| crystal | case | functional | remark | E_sol (from α-Al2O3 and H2O, releasing m-HfO2) [eV per Al] | ΔE_vac(doped) − ΔE_vac(undoped) with ΔE_vac taken as dopant-side face minus far face [eV] |
|---|---|---|---|---|---|
| free-standing HfO2 slab (parent phase: monoclinic P21/c, orientation: (111), cation layers: 6) | clean, 1 Al-for-Hf substitution and 1 H interstitial per surface cell of 49 Å², dopants in the second cation layer | LDA on r2SCAN+rVV10 geometries | not checked against measurements | 0.727 | 0.01 |